First-principles data

cubic MgSe4Zn3 [P-43m], carbon replacing zinc (C_Zn), an ordered alloy | DFT-HSE06 | closest carbon–selenium distance, charge state -3: 1.88 Å | displacement of C from the lattice site in charge state -3: 2.40 Å
orthorhombic Sb2Se3, carbon interstitial (C_i) | r2SCAN+rVV10 | closest carbon–selenium distance, charge state +4: 1.79 Å | closest carbon–selenium distance, charge state +2: 1.98 Å | closest carbon–selenium distance, charge state -2: 1.92 Å